{"formula": "alpha-Ti", "case": "under uniaxial strain of -2.4% in the [1-100] direction", "xc": "MACE-MPA-0 (machine-learned potential)", "energy relative to the unstrained cell [meV/atom]": 2.216, "uniaxial stress, positive in tension [GPa]": -1.717}
{"formula": "Al2O4Sr", "sg": "#5", "case": "(010) biaxial strain, ε = +1.5%", "xc": "GGA-PBEsol", "energy relative to the unstrained cell [meV/atom]": 2.558, "mean in-plane stress, positive in tension [GPa]": 1.970}